Computed values

reaction of adsorbed N,N'-dimethylacetamidinate with adsorbed CH₃OH to give adsorbed N,N'-dimethylacetamidine and adsorbed CH₃O on Ru(0001), HMe-amd: N,N'-dimethylacetamidine, Me-amd: N,N'-dimethylacetamidinate by harmonic transition-state theory on r²SCAN+rVV10//rev-vdW-DF2 (remark: the same calculation in rev-vdW-DF2 missed its lab check on barriers) => log10 of the site-normalized forward rate constant in s⁻¹ at unit coverages, 200 °C 11.1, log10 of the site-normalized forward rate constant in s⁻¹ at unit coverages, 300 °C 11.0, log10 of the site-normalized forward rate constant in s⁻¹ at unit coverages, 400 °C 11.0, common logarithm of the rate constant of the back reaction in s⁻¹ per site, at 300 °C and unit coverages 10.0
COOH* dissociation into CO* + OH* on the nitrogen-terminated (101̄1) surface of ε-TaN by harmonic transition-state theory on r²SCAN+rVV10//rev-vdW-DF2 (remark: the same calculation in rev-vdW-DF2 missed its lab check on barriers) => 200 °C forward rate constant, log10(k/s⁻¹) 6.6, 300 °C forward rate constant, log10(k/s⁻¹) 7.8, 400 °C forward rate constant, log10(k/s⁻¹) 8.6, common logarithm of the rate constant of the back reaction in s⁻¹ per site, at 300 °C and unit coverages -1.5
CH₂CH_ads → CH₂C_ads + H_ads on silicon-terminated tetragonal WSi₂(112) by harmonic transition-state theory on r²SCAN+rVV10//rev-vdW-DF2 (remark: the same calculation in rev-vdW-DF2 missed its lab check on barriers; the barrier may be too low, as DFT didn't follow the whole path) => 200 °C forward rate constant, log10(k/s⁻¹) 3.1, 300 °C forward rate constant, log10(k/s⁻¹) 4.9, 400 °C forward rate constant, log10(k/s⁻¹) 6.1
reaction H2* → 2 H* on Si-terminated CoSi2(111) precovered with 13.5 Si per nm², A = 1.12 nm² by harmonic transition-state theory on optB88-vdW//rev-vdW-DF2 (remark: the same calculation in rev-vdW-DF2 missed its lab check on clean surfaces' barriers; the saddle has no imaginary mode on a rigid slab) => 200 °C forward rate constant, log10(k/s⁻¹) 2.6, 300 °C forward rate constant, log10(k/s⁻¹) 3.9, 400 °C forward rate constant, log10(k/s⁻¹) 4.7, common logarithm of the rate constant of the back reaction in s⁻¹ per site, at 300 °C and unit coverages 0.6, log10 of the reaction probability per gas-surface collision at 300 °C -7.7
the reaction (EtCp)* + O* → cyclo[C(CHCH3)CHCHCHCH]* + OH* on Ir(111) by harmonic transition-state theory on optB88-vdW//rev-vdW-DF2 (remark: the same calculation in rev-vdW-DF2 missed its lab check on barriers; the barrier may be too low, as DFT didn't follow the whole path) => log10 of the site-normalized forward rate constant in s⁻¹ at unit coverages, 200 °C 2.9, log10 of the site-normalized forward rate constant in s⁻¹ at unit coverages, 300 °C 4.7, log10 of the site-normalized forward rate constant in s⁻¹ at unit coverages, 400 °C 6.0, common logarithm of the rate constant of the back reaction in s⁻¹ per site, at 300 °C and unit coverages 2.6
the reaction CH3NCH* → CH3NC* + H* on Mo(111) by harmonic transition-state theory on RPBE//rev-vdW-DF2 => 200 °C forward rate constant, log10(k/s⁻¹) 10.2, 300 °C forward rate constant, log10(k/s⁻¹) 10.7, 400 °C forward rate constant, log10(k/s⁻¹) 11.0, common logarithm of the rate constant of the back reaction in s⁻¹ per site, at 300 °C and unit coverages 6.2
the reaction Mo(C6H6)(NH2)* → Mo(NH2)* + C6H6* on Mo/N-terminated β-Mo2N(001) by harmonic transition-state theory on rev-vdW-DF2 (remark: this method missed its lab check on barriers; DFT didn't follow the whole path) => 200 °C forward rate constant, log10(k/s⁻¹) 3.6, 300 °C forward rate constant, log10(k/s⁻¹) 5.2, 400 °C forward rate constant, log10(k/s⁻¹) 6.4, common logarithm of the rate constant of the back reaction in s⁻¹ per site, at 300 °C and unit coverages 2.7
the reaction SiClN(C(CH3)(NCH3))(CH3)* → SiN(C(CH3)(NCH3))(CH3)* + Cl* on Si-terminated NiSi2(111) by harmonic transition-state theory on r²SCAN+rVV10//rev-vdW-DF2 (remark: the same calculation in rev-vdW-DF2 missed its lab check on barriers) => 200 °C forward rate constant, log10(k/s⁻¹) 5.5, 300 °C forward rate constant, log10(k/s⁻¹) 6.6, 400 °C forward rate constant, log10(k/s⁻¹) 7.5, common logarithm of the rate constant of the back reaction in s⁻¹ per site, at 300 °C and unit coverages 5.8